First-principles data

Calculations on Cu (copper) in R-3m with RPA@r2SCAN yield a total energy with respect to the face-centered cubic phase of -4.16 meV/atom.

With DFT-LDA, we obtain for 4H-Au in P63/mmc (started as P63/mmc) (remark: doubtful: it includes the strain energy of another functional's geometry) a total energy with respect to the face-centered cubic phase of 2.26 meV/atom.